Task: estimate the MACE-MPA-0 (machine-learned potential) result for ordered Cd0.5Zn0.5S0.75Se0.25 in Cmm2, no. 35 (+3.6% uniaxial strain parallel to [010]).
Answer: volume 24.2 Å³/atom